Simulation summary

rhombohedral ScIn2GaO6 (space group #146)
functional: PBE0
remark: doubtful: it includes the strain energy of another functional's geometry
alloy formation enthalpy from the R3 parent compounds ScIn3O6 and ScGa3O6: 18.00 meV/atom

rhombohedral ScInGa2O6 (space group #146)
functional: WC
alloy formation enthalpy from the R3 parent compounds ScIn3O6 and ScGa3O6: 8.228 meV/atom